Simulation summary

third transition state in the aqueous cleavage of the Si-N bond of Si(NHSiH3)2(OH)-NHSiH3 (a cluster model of silicon nitride) by HF with H3PO4, 3 further explicit waters, etchant at 1 mol/L, its parts already together, associative path; at this point: Si-F forms and 2 H transfers by B3LYP-D4/C-PCM => Si-N distance (bond to the leaving group) 1.968 Å, magnitude of the imaginary frequency 70 cm-1, Si-F distance (forming bond) 2.570 Å, angle between the forming bond and the bond to the leaving group 77 degrees
fourth transition state in the aqueous cleavage of the Si-N bond of Si(NH2)2F-NHSiH3 (a cluster model of silicon nitride) by HF, 2 further explicit waters, etchant at 1 mol/L, associative path; at this point: H transfer by B3LYP-D4/C-PCM => Si-N distance (bond to the leaving group) 1.957 Å, magnitude of the imaginary frequency 924 cm-1
first transition state in the aqueous cleavage of the Si-N bond of Si(OSiH3)(NH2)2-NHSiH3 (a cluster model of silicon oxynitride) by HF2⁻, 3 further explicit waters, etchant at 1 mol/L, associative path; at this point: Si-F forms by B3LYP-D4/C-PCM => Si-N distance (bond to the leaving group) 1.698 Å, magnitude of the imaginary frequency 99 cm-1, Si-F distance (forming bond) 2.589 Å, angle between the forming bond and the bond to the leaving group 82 degrees
second transition state in the aqueous cleavage of the Si-N bond of Si(OH)3-NHSi(OH)3 (a cluster model of silicon nitride) by HF with H3O⁺, 3 further explicit waters, etchant at 1 mol/L, its parts already together, associative path; at this point: Si-N breaks by B3LYP-D4/C-PCM => Si-N distance (bond to the leaving group) 2.392 Å, magnitude of the imaginary frequency 154 cm-1